Calculated properties

1. silicon(IV) selenide (I4/mcm, tetragonal): SCAN (remark: doubtful: it includes the strain energy of another functional's geometry) E − E(I-42d) 2.95 meV per atom